crystal & symmetry & system & functional & remark & result & experiment \\
\hline
monoclinic Lu$_2$Ge$_2$O$_7$ & C2/m & - & DFT (r2SCAN) & - & mean electronic relative permittivity 3.330; long-wavelength refractive index (mean over directions) 1.825 & - \\
CuAu-I ordered In$_{0.5}$Ga$_{0.5}$As & P$\bar{4}$m2 & uniaxial strain ε = +1% along [001] & DFT (r2SCAN) & doubtful: the differences between the cells may be largely numerical noise or rounding; without LO-TO splitting & top optical phonon 247 cm-1 & - \\
tetragonal InBSb$_2$ & P$\bar{4}$m2 & uniaxial strain ∥ [001]: +1.6%, transverse dimensions constant & TM & - & density of states within about 0.2 eV of the Fermi level 0.144 states/eV per atom; energy relative to the unstrained cell 2.098 meV/atom; uniaxial stress, positive in tension 1.734 GPa & - \\
K2CaMgAs2 & P-4m2 & - & DFT-PBEsol & - & lowest optical phonon at the zone centre (negative if imaginary) 76.23 cm⁻¹ & - \\
tetragonal PdAuSn$_4$ & P4/mmm & - & HISS & - & density of states within about 0.2 eV of the Fermi level 0.321 states/eV per atom & - \\
trigonal CaZn$_5$Te$_6$ & P3m1 & - & WC & doubtful: it includes the strain energy of another functional's geometry & energy of formation -0.5 eV/atom & - \\
tetragonal MgSc$_3$Co$_2$ & P4/mmm & - & hybrid DFT (HSE06) & - & calculated band gap 0.0 eV & - \\
PdCuAl2 & Fm-3m & - & DFT (r2SCAN) & without LO-TO splitting & top optical phonon 291 cm-1 & - \\
tetragonal Sc$_2$S & P4/nmm & - & TM & - & volume 20 Å³/atom & - \\
trigonal CsScS$_2$O$_8$ & P$\bar{3}$m1 & lattice parameters set to RbScS$_2$O$_8$ values & DFT (LDA) & - & lowest optical phonon at the zone centre (negative if imaginary) -97.50 cm⁻¹; mean electronic relative permittivity 2.853; long-wavelength refractive index (mean over directions) 1.689; birefringence (extraordinary less ordinary index) -0.040 & unstrained CsScS2O8 (trigonal, anhydrous alum type, P321): refractive index 1.56 (single crystal, at 589 nm, along c) \\
trigonal ordered Al$_{0.5}$Ga$_{0.5}$P$_{0.75}$As$_{0.25}$ & P3m1 & - & DFT-PBEsol & - & lowest optical phonon at the zone centre (negative if imaginary) 60.05 cm⁻¹ & - \\
rhombohedral Cd$_3$PbSeTe$_3$ & R3m & - & DFT (r2SCAN) & - & mean electron mass 0.23 m_e & - \\
cubic CaMgLa$_2$ & Fm$\bar{3}$m & - & MS-PBEl & - & volume 35 Å³/atom & - \\
K2AgIrCl6 & No. 164 & - & DFT (r2SCAN) & without LO-TO splitting & top optical phonon 318 cm-1 & - \\
TiCuZnIn & Pmmm & - & PET-OMAD-S (machine-learned potential) & - & volume 16 Å³/atom & - \\
monoclinic ordered Sn$_{0.75}$Ge$_{0.25}$O$_2$ & C2/m & - & PET-OMat-S (machine-learned potential) & - & volume 12 Å³/atom & - \\
tetragonal Sr$_2$IrH$_5$ & I4mm & - & MS1 & - & calculated smallest direct gap 0.815 eV & - \\
monoclinic In$_2$SnBi$_2$ & C2/m & (100)-plane biaxial strain: +1%, cell clamped out of plane & hybrid DFT (HSE06) & doubtful & density of states within about 0.2 eV of the Fermi level 0.390 states/eV per atom & - \\
orthorhombic AlB$_2$N$_3$ & Cmc2$_1$ & P = 4 GPa & PET-MAD-S 1.6 (machine-learned potential) & - & volume 7 Å³/atom & - \\
rhombohedral ordered Sn$_{0.6}$Si$_{0.3}$Ge$_{0.1}$ & R3m & uniaxial strain ε = +0.5% along [11$\bar{2}$0] & r2SCANh & - & volume 29 Å³/atom & - \\
CdBe2S2Se & Imm2 & - & PBEsol+U & - & calculated smallest direct gap 1.620 eV & - \\
monoclinic Na$_2$Ga$_2$OSe$_3$ & C2 & - & DFT-PBEsol & without LO-TO splitting & top optical phonon 602 cm-1 & - \\
cubic MnCu$_4$In & F$\bar{4}$3m & uniaxial strain ∥ [110]: +3%, transverse dimensions constant & DFT (r2SCAN) & - & net moment 0.7 μB/atom & - \\
Al4N2PAs & R3m & - & MS-PBEl & doubtful: it includes the strain energy of another functional's geometry & energy of formation -0.6 eV/atom & - \\